First-principles data

Al7RuW12O48 (space group P1) by DFT (r2SCAN) -> volumetric mass density 5.12 g/cm3, E<sub>hull</sub> (compound itself excluded from the hull) 26 meV/atom, energy of cohesion 6.37 eV/atom
Zn3BeTe4 (space group I-42m) by hybrid DFT (HSE06) -> calculated bandgap energy 2.7 eV